dried a-SiO2 substrate with strained Si exposed at the surface and free OH at 1.4 groups/nm², reaction HfCp(NMe2)3 → Hf(C5H5)(NMe2)2* + NMe2* (opening one of the surface's Si-O bonds; HfCp(NMe2)3 = (cyclopentadienyl)tris(dimethylamido)hafnium), 1.45 nm² cell
functional: HSE06-D3(BJ)//r2SCAN+rVV10
remark: r2SCAN+rVV10 missed its lab check on barriers; a lower path may exist; an unconfirmed saddle; one patch of a glass that a learned potential made; the adsorbed molecule has a nearly broken bond; the slab has a lower form
activation barrier (from the adsorbed state): 1.25 eV

a-InGaZnO4 at a low density of 4.75 g/cm³, Zn atom (bonded to 4 O at 1.90 to 2.02 Å), defect-free, quenched sample 2
functional: LAK on r2SCAN geometries
remark: such values missed their lab check; a learned potential made the glass
quadrupole coupling C_Q of ⁶⁷Zn: 22.4 MHz